crystal; system; method; remark; result
polar Pca2₁ ZrO2 containing Mn on 3.12% of cation sites together with compensating O-site vacancies on 1.56% of O sites; stress-free, one quasi-random Zr31MnO63 cell, uniform polarization reversal with oxygen crossing the cation planes, through Pbcm; DFT-LDA; not checked against measurements; "switching barrier 126.0 meV per formula unit; energy of the reversed state relative to the start, with the dopants left in place 0.0 meV per formula unit; spontaneous polarization (half the charge switched along c) 65.3 μC/cm²"
polar o-phase of ZrO2 (Pca2₁); (001) film at -2% biaxial strain, uniform polarization reversal through the tetragonal structure; RPA@r²SCAN on r²SCAN+rVV10 geometries; not checked against measurements; switching barrier 47.1 meV per formula unit
polar Pca2₁ ZrO2 containing Nd on 6.25% of cation sites together with compensating O-site vacancies on 1.56% of O sites; stress-free, one quasi-random Zr30Nd2O63 cell, uniform polarization reversal through the tetragonal structure; r2SCAN meta-GGA; not checked against measurements; "switching barrier 39.9 meV per formula unit; energy of the reversed state relative to the start, with the dopants left in place 29.0 meV per formula unit; spontaneous polarization (half the charge switched along c) 45.0 μC/cm²"
polar orthorhombic (Pca21) HfO2 with Er on 12.5% of the cation sites and compensating vacancies on 3.12% of the O sites; stress-free, one quasi-random Hf28Er4O62 cell, uniform polarization reversal with oxygen crossing the cation planes, through Pbcm; HSE06 on r²SCAN+rVV10 geometries; not checked against measurements; switching barrier 204.4 meV per formula unit
Gd-substituted wurtzite Ga0.75Sc0.25N (8.33% cation-site substitution); stress-free, one quasi-random Ga32Sc12Gd4N48 cell, lowest unconstrained path found for polarization reversal in 48 formula units; r²SCAN+rVV10; not checked against measurements; switching barrier 78.6 meV per formula unit
polar Pca2₁ HfO2 containing Al on 6.25% of cation sites together with compensating O-site vacancies on 1.56% of O sites; (111) film at -1% biaxial strain, one quasi-random Hf30Al2O63 cell, uniform polarization reversal with the polar and spacer layers swapping roles; DFT (PBEsol); "not checked against measurements; another path to the same state is lower"; switching barrier 51.4 meV per formula unit
wurtzite AlN with Sc on 16.7% of the cation sites, with the dopants confined to every second basal plane; stress-free, Al40Sc8N48 cell, lowest unconstrained path found for polarization reversal in 48 formula units; HSE06 on r²SCAN+rVV10 geometries; not checked against measurements; switching barrier 77.3 meV per formula unit
Sc-substituted wurtzite GaN (16.7% cation-site substitution); (0001) film at -1% biaxial strain, one quasi-random Ga40Sc8N48 cell, uniform polarization reversal through the layered hexagonal structure; DFT (PBEsol); not checked against measurements; "switching barrier 480.8 meV per formula unit; energy of the reversed state relative to the start, with the dopants left in place 0.4 meV per formula unit"
B-substituted wurtzite AlN (4.17% cation-site substitution); (0001) film at 0% biaxial strain, one quasi-random Al46B2N48 cell, lowest unconstrained path found for polarization reversal in 48 formula units; DFT-LDA; not checked against measurements; switching barrier 88.7 meV per formula unit
polar orthorhombic (Pca21) Hf0.5Zr0.5O2 with Ce on 6.25% of the cation sites; (001) film at 0% biaxial strain, one quasi-random Hf15Zr15Ce2O64 cell, uniform polarization reversal with the polar and spacer layers swapping roles; r2SCAN meta-GGA; not checked against measurements; "switching barrier 52.5 meV per formula unit; energy of the reversed state relative to the start, with the dopants left in place -0.3 meV per formula unit; spontaneous polarization (half the charge switched along c) 49.2 μC/cm²"
wurtzite ZnO doped with 50% Mg on the cation sites, with the dopants aligned in continuous columns along the c axis; stress-free, Zn24Mg24O48 cell, uniform polarization reversal through the layered hexagonal structure; r2SCAN meta-GGA; not checked against measurements; "switching barrier 44.4 meV per formula unit; energy of the reversed state relative to the start, with the dopants left in place 0.0 meV per formula unit"
non-centrosymmetric orthorhombic ZrO2 (Pca2_1) with a cation-site Y fraction of 12.5%, a compensating O-site vacancy fraction of 3.12% and dopant clustering on adjacent sites; stress-free, Zr28Y4O62 cell, lowest unconstrained path found for polarization reversal in 32 formula units; r²SCAN+rVV10; "not checked against measurements; the polar phase is strongly distorted"; switching barrier 47.2 meV per formula unit
polar Pca2₁ HfO2 containing Ca on 3.12% of cation sites together with compensating O-site vacancies on 1.56% of O sites; (001) film at -1% biaxial strain, one quasi-random Hf31CaO63 cell, uniform polarization reversal with oxygen crossing the cation planes, through Pbcm; DFT-LDA; not checked against measurements; "switching barrier 157.5 meV per formula unit; energy of the reversed state relative to the start, with the dopants left in place -0.2 meV per formula unit; spontaneous polarization (half the charge switched along c) 66.0 μC/cm²"
polar Pca2₁ Hf0.5Zr0.5O2 containing Ga on 6.25% of cation sites together with compensating O-site vacancies on 1.56% of O sites; (001) film at -3% biaxial strain, one quasi-random Hf15Zr15Ga2O63 cell, lowest unconstrained path found for polarization reversal in 32 formula units; DFT (PBEsol); "not checked against measurements; the path passes a structure below both polar states"; switching barrier 26.3 meV per formula unit
HfO2:Zr in the polar orthorhombic phase at 75% cation substitution, the dopants filling adjacent (010) cation planes in turn; stress-free, Zr24Hf8O64 cell, uniform polarization reversal with the polar and spacer layers swapping roles; DFT (PBEsol); "not checked against measurements; another path to the same state is lower"; switching barrier 102.6 meV per formula unit
polar orthorhombic (Pca21) Hf0.5Zr0.5O2 with Ti on 6.25% of the cation sites; (111) film at +2% biaxial strain, one quasi-random Hf15Zr15Ti2O64 cell, uniform polarization reversal through the tetragonal structure; HSE06 on r²SCAN+rVV10 geometries; not checked against measurements; switching barrier 45.7 meV per formula unit
GaN (wurtzite), Ca content 12.5% and Si content 12.5% of cation sites; stress-free, one quasi-random Ga36Ca6Si6N48 cell, lowest unconstrained path found for polarization reversal in 48 formula units; r2SCAN meta-GGA; not checked against measurements; switching barrier 85.1 meV per formula unit
AlN (wurtzite), Mg content 12.5% and Hf content 12.5% of cation sites; stress-free, one quasi-random Al36Mg6Hf6N48 cell, lowest unconstrained path found for polarization reversal in 48 formula units; DFT-LDA; not checked against measurements; switching barrier 65.8 meV per formula unit
Ga-substituted wurtzite AlN (33.3% cation-site substitution); stress-free, one quasi-random Al32Ga16N48 cell, lowest unconstrained path found for polarization reversal in 48 formula units; r2SCAN meta-GGA; not checked against measurements; switching barrier 98.7 meV per formula unit
Y-substituted wurtzite GaN (16.7% cation-site substitution); (0001) film at -2% biaxial strain, one quasi-random Ga40Y8N48 cell, lowest unconstrained path found for polarization reversal in 48 formula units; r²SCAN+rVV10; not checked against measurements; switching barrier 97.0 meV per formula unit
Al0.75Sc0.25N (wurtzite), Ca content 2.08% and Hf content 2.08% of cation sites; stress-free, one quasi-random Al34Sc12HfCaN48 cell, uniform polarization reversal through the layered hexagonal structure; DFT-LDA; not checked against measurements; "switching barrier 77.0 meV per formula unit; energy of the reversed state relative to the start, with the dopants left in place 9.5 meV per formula unit; spontaneous polarization (half the charge switched along c) 113.8 μC/cm²"
ferroelectric orthorhombic (Pca2_1) HfO2 with 1.56% uncompensated oxygen vacancies (per O site); (111) film at 0% biaxial strain, Hf32O63 cell, uniform polarization reversal with oxygen crossing the cation planes, through Pbcm; r2SCAN meta-GGA; not checked against measurements; "switching barrier 177.6 meV per formula unit; energy of the reversed state relative to the start, with the dopants left in place 0.0 meV per formula unit; spontaneous polarization (half the charge switched along c) 68.8 μC/cm²"
HfO2:(Ga,Ta) in the polar Pca2₁ phase, on 12.5% and 12.5% of cation sites respectively; stress-free, one quasi-random Hf24Ga4Ta4O64 cell, uniform polarization reversal with oxygen crossing the cation planes, through Pbcm; DFT-LDA; not checked against measurements; "switching barrier 139.5 meV per formula unit; energy of the reversed state relative to the start, with the dopants left in place 2.4 meV per formula unit; spontaneous polarization (half the charge switched along c) 76.1 μC/cm²"
polar Pca2₁ ZrO2 containing Sc on 6.25% of cation sites together with compensating O-site vacancies on 1.56% of O sites; (001) film at +2% biaxial strain, one quasi-random Zr30Sc2O63 cell, lowest unconstrained path found for polarization reversal in 32 formula units; r²SCAN+rVV10; "not checked against measurements; the path passes a structure below both polar states"; switching barrier 15.4 meV per formula unit
GaN (wurtzite), Ca content 33.3% and Ta content 16.7% of cation sites; stress-free, one quasi-random Ga24Ca16Ta8N48 cell, lowest unconstrained path found for polarization reversal in 48 formula units; r2SCAN meta-GGA; not checked against measurements; switching barrier 31.0 meV per formula unit
Sc-substituted wurtzite GaN (33.3% cation-site substitution); (0001) film at 0% biaxial strain, one quasi-random Ga32Sc16N48 cell, lowest unconstrained path found for polarization reversal in 48 formula units; HSE06 on r²SCAN+rVV10 geometries; not checked against measurements; switching barrier 81.8 meV per formula unit
polar Pca2₁ HfO2 containing Sr on 3.12% of cation sites together with compensating O-site vacancies on 1.56% of O sites; (001) film at -3% biaxial strain, one quasi-random Hf31SrO63 cell, uniform polarization reversal with the polar and spacer layers swapping roles; DFT (PBEsol); not checked against measurements; "switching barrier 83.3 meV per formula unit; energy of the reversed state relative to the start, with the dopants left in place 30.2 meV per formula unit; spontaneous polarization (half the charge switched along c) 58.6 μC/cm²"
polar Pca2₁ Hf0.5Zr0.5O2 containing Al on 6.25% of cation sites together with compensating O-site vacancies on 1.56% of O sites; (001) film at 0% biaxial strain, one quasi-random Hf15Zr15Al2O63 cell, uniform polarization reversal with oxygen crossing the cation planes, through Pbcm; r2SCAN meta-GGA; not checked against measurements; "switching barrier 160.8 meV per formula unit; energy of the reversed state relative to the start, with the dopants left in place 12.2 meV per formula unit; spontaneous polarization (half the charge switched along c) 74.1 μC/cm²"
wurtzite GaN with Mg on 16.7% of the cation sites and Nb on 8.33% of the cation sites; stress-free, one quasi-random Ga36Mg8Nb4N48 cell, lowest unconstrained path found for polarization reversal in 48 formula units; HSE06 on r²SCAN+rVV10 geometries; not checked against measurements; switching barrier 92.6 meV per formula unit
polar Pca2₁ HfO2 containing Ba on 3.12% of cation sites together with compensating O-site vacancies on 1.56% of O sites; (111) film at 0% biaxial strain, one quasi-random Hf31BaO63 cell, uniform polarization reversal through the tetragonal structure; HSE06 on r²SCAN+rVV10 geometries; "not checked against measurements; the tetragonal structure is distorted"; switching barrier 69.0 meV per formula unit
Yb-substituted wurtzite AlN (25% cation-site substitution); stress-free, one quasi-random Al36Yb12N48 cell, lowest unconstrained path found for polarization reversal in 48 formula units; DFT-LDA; not checked against measurements; switching barrier 71.3 meV per formula unit
polar orthorhombic (Pca21) ZrO2 with Ca on 3.12% of the cation sites and compensating vacancies on 1.56% of the O sites; (111) film at 0% biaxial strain, one quasi-random Zr31CaO63 cell, uniform polarization reversal with oxygen crossing the cation planes, through Pbcm; HSE06 on r²SCAN+rVV10 geometries; not checked against measurements; switching barrier 163.2 meV per formula unit